Simulation summary

Calculations on Ag4Hg2SiGeS2Te6 [Cm] with HSE06 yield an excess enthalpy over a mechanical mixture of Cm Ag2HgGeSTe3 and Cm Ag2HgSiSTe3 of 0.140 meV per atom.